With G₀W₀@r²SCAN, we obtain for Ge12 O48 Pb1 Si11 [C2] (gap: G0W0) (remark: may be a smaller cell's indirect gap) a calculated lowest direct QP bandgap (G0W0, before subtracting the exciton binding energy) of 5.95 eV.